Computed values

Crystal  Space group  System  Functional  Remark  Result
rhombohedral HgIn<sub>2</sub>Te<sub>4</sub>  R3  (01-12) slab  r2SCAN+rVV10  may be polar  surface energy σ 0.4 J/m2
tetragonal HgCd<sub>2</sub>  I4/mmm  -  r2SCAN+rVV10  -  volume 22 Å^3/atom
trigonal TiV<sub>2</sub>Cl<sub>6</sub>  P-31m  -  r2SCAN+U+rVV10  -  crystallographic density D<sub>x</sub> 3.03 g/cm3; signed distance to the hull of all other phases (positive above) 2 meV per atom
orthorhombic CdSnAsP  I2<sub>1</sub>2<sub>1</sub>2<sub>1</sub>  (012) slab  r2SCAN+rVV10  -  surface energy σ 0.8 J/m2
orthorhombic NaSiAsS  Amm2  -  r2SCAN+rVV10  -  volume 21 Å^3/atom
triclinic CsScBr<sub>4</sub>  P-1  -  Boltzmann equation in r2SCAN  -  wave-like tunneling fraction of the lattice thermal conductivity at 300 K from the Boltzmann transport equation with r2SCAN 34.56 %; κ<sub>L</sub>,max/κ<sub>L</sub>,min at 300 K (r2SCAN, BTE) 2.69; lattice thermal conductivity along the least conductive direction at 300 K (BTE, r2SCAN) 0.18 W m-1 K-1; average phonon linewidth-to-frequency ratio at 300 K from the Boltzmann transport equation with r2SCAN 7.03 %; r2SCAN direction-averaged lattice thermal conductivity κ<sub>L</sub> at 300 K 0.32 W m-1 K-1
tetragonal Cu<sub>2</sub>MgSnSe<sub>4</sub>  I-4  -  DFT (r2SCAN)  -  net spin moment 0.0 μ_B/atom
CuHg2AlTe4  Pmn21  -  DFT (r2SCAN)  -  crystallographic density D<sub>x</sub> 6.67 g/cm3; signed distance to the hull of all other phases (positive above) 9 meV per atom; E<sub>coh</sub> per atom 2.49 eV per atom
trigonal Cu<sub>2</sub>B<sub>3</sub>N<sub>3</sub>I<sub>2</sub>  P321  -  r2SCAN+rVV10  -  formation energy -0.9 eV per atom
FeGaAl2O6  R3  -  r2SCAN+U  -  volume 9 Å^3/atom
tetragonal LaAcAl<sub>2</sub>O<sub>6</sub>  P4/mmm  (102) slab  DFT (r2SCAN)  -  surface energy σ 1.7 J/m2
tetragonal LiFe<sub>3</sub>AlSi<sub>3</sub>N<sub>8</sub>  P-4  -  DFT (r2SCAN)  -  volume 10 Å^3/atom